We ran r2SCAN meta-GGA on the Cu-Ag compound Cu3Ag (I4/mmm) (on the lattice of Cu3In) and found that its mean distance to the nearest neighbour is 2.680 Å and its mean distance from the Ag site to its 12 nearest neighbours is 2.694 Å.
We ran r2SCAN meta-GGA on BeSn4SSe4 (R3m) (on the lattice of BeZn4SSe4) and found that its mean distance to the nearest neighbour is 2.469 Å and its mean distance from the Sn site to its 4 nearest neighbours is 2.646 Å.
When CsMgBeBr5 (cesium magnesium beryllium bromide) (P1) (on the lattice of CsMgBeCl5) is calculated with HSE06 hybrid DFT, the mean distance to the nearest neighbour is 2.409 Å and the mean distance from the Br site to its first shell of neighbours is 2.224 Å.
We ran r2SCAN meta-GGA on the Ti-Pd-In compound TiPdIn (P6_3/mmc) (on the lattice of TiPdAl) and found that its mean distance to the nearest neighbour is 2.600 Å and its mean distance from the In site to its 11 nearest neighbours is 2.763 Å.
We ran r2SCAN meta-GGA on YTa3Al8 (R3m) (on the lattice of YZr3Al8) and found that its mean distance to the nearest neighbour is 2.746 Å and its mean distance from the Ta site to its 16 nearest neighbours is 3.163 Å.
We ran HSE06 hybrid DFT on HfZr2C3 (hafnium zirconium carbide) (P3m1) (+1.6% biaxial strain in the (0001) plane, other dimensions held) and found that its mean distance to the nearest neighbour is 2.204 Å, its shortest distance from C to its first shell of neighbours is 2.191 Å and its longest distance from C to its first shell of neighbours is 2.220 Å.
When Ru4GeSi (P4/mmm) (on the lattice of Pt4GeSi) is calculated with r2SCAN meta-GGA, the mean distance to the nearest neighbour is 2.470 Å and the mean distance from the Ru site to its 4 nearest neighbours is 2.508 Å.
We ran DFT (PBEsol) on Bi2ZrO5 (bismuth zirconium oxide) (Cmc2_1) (on the lattice of Bi2TiO5) and found that its mean distance to the nearest neighbour is 2.056 Å and its mean distance from the Zr site to its 4 nearest neighbours is 1.958 Å.
When CsCdGaCl6 (P312) (on the lattice of CsPbGaCl6) is calculated with r2SCAN meta-GGA, the mean distance to the nearest neighbour is 2.588 Å and the mean distance from the Cd site to its 6 nearest neighbours is 2.730 Å.
When Mo2Ru2CoIrSi6 (Fmm2) (+3.6% shear strain between [010] and [001]) is calculated with r2SCAN meta-GGA, the mean distance to the nearest neighbour is 2.384 Å, the shortest distance from Ir to its first shell of neighbours is 2.461 Å and the longest distance from Ir to its first shell of neighbours is 2.527 Å.
We ran r2SCAN meta-GGA on CaO2 (calcium oxide) (Immm) (-2.25% biaxial strain in the (100) plane, other dimensions held) and found that its mean distance to the nearest neighbour is 1.785 Å, its shortest distance from O to its first shell of neighbours is 1.498 Å and its longest distance from O to its first shell of neighbours is 1.498 Å.
We ran r2SCAN meta-GGA on Cs3RbTe2 (cesium rubidium telluride) (P-4m2) (+1.5% biaxial strain in the (001) plane, other dimensions held) and found that its mean distance to the nearest neighbour is 3.869 Å, its shortest distance from Rb to its first shell of neighbours is 3.848 Å and its longest distance from Rb to its first shell of neighbours is 3.848 Å.